Computed values

amorphous In-Ga-Zn-O (In:Ga:Zn = 3:1:2), H atom (neighbours Ga at 1.60 Å (which has 3 O), In at 2.18 Å (4 O); nearest O at 2.56 and 2.65 Å) at an O vacancy holding one H (charge +1; as H on metal; the missing O was bonded to 2 In and 1 Ga; nearest metals Ga at 1.8 Å, In at 2.2 Å, In at 2.4 Å, Ga at 3.4 Å and Zn at 3.5 Å) by HSE06 on r²SCAN geometries (remark: such values missed their lab check, which had only other elements; a learned potential made the glass) -> quadrupole coupling C_Q of ²H 0.074 MHz, field-gradient asymmetry η 0.23